Q: What does r²SCAN give for Hf2S (space group P63/mmc) (-2.4% uniaxial strain along [1-100], other dimensions held)?
A: The theoretical E_gap is 0.00 eV.

Q: What does DD-r2SCANH give for C8H5ClN4 (space group P-1) (+0.5% biaxial strain in the (001) plane)?
A: The theoretical E_gap is 5.32 eV.

Task: estimate the M08-SO result for C16H11N3 (space group P-1) (at 3 GPa).
Answer: theoretical E_gap 4.49 eV

Q: What does SOGGA give for Y4Cu2ZnGa (space group R-3m)?
A: The theoretical E_gap is 0.00 eV.